Compound  Space group  Method  n$_{BSE}$(589 nm)
CaHN  No. 107  HSE06+BSE  2.272